crystal & space group & case & theory & remark & result \\
\hline
indium oxychloride & Pmmn, No. 59 & - & AFQMC & - & E$_{coh}$ 3.888 eV atom⁻¹ \\
MoNi$_2$P$_2$ & P$\bar{3}$m1, No. 164 & - & DFT (PBEsol) & - & ρλ along the c-axis 71.58 10⁻¹⁶ Ω m²; Poisson's ratio (Voigt–Reuss–Hill average) 0.351; v$_L$ (polycrystal) 6.573 km/s; aggregate shear-wave velocity V$_S$ 3.148 km/s; Debye temperature (elastic) 450.5 K \\
Ni$_5$In & P$\bar{6}$2m, No. 189 & - & DFT (r2SCAN) & - & N(E) within ~0.2 eV of E$_F$ 1.184 states/eV per atom; spin polarization near the Fermi level -61.86 %; largest local spin magnetic moment μ$_{spin}$ 0.603 μB \\
Ir$_2$InPb & P4/mmm, No. 123 & at the lattice parameters of Ir$_2$InGa & hybrid DFT (HSE06) & doubtful & mean magnitude of the group velocity on the Fermi surface 9.491 10⁵ m/s \\
InGaP2 & P3m1 & -1.5% uniaxial strain along [1-100] & DFT (r2SCAN) & - & atomic volume 22.8 Å^3/atom \\
In$_4$AlPBi$_4$ & I$\bar{4}$m2, No. 119 & - & PET-OMAD-S (machine-learned potential) & - & C$_{44}$ 23.20 GPa; Poisson's ratio (Voigt–Reuss–Hill average) 0.318; v$_L$ (polycrystal) 3.074 km/s; aggregate shear-wave velocity V$_S$ 1.587 km/s; Debye temperature (elastic) 163.5 K \\
Sc$_2$RuIr & P4/mmm, No. 123 & - & hybrid DFT (HSE06) & - & compression modulus 169 GPa \\
MgLa$_2$ZrO$_6$ & C2/m, No. 12 & - & DFT (r2SCAN) & - & D$_{calc}$ 6.142 g/cm3; average nearest-neighbor distance 2.129 Å; cell length a 9.896 Å; length of lattice vector b 5.686 Å; lattice constant c 5.721 Å; angle β between the conventional lattice vectors a and c 124.7 deg \\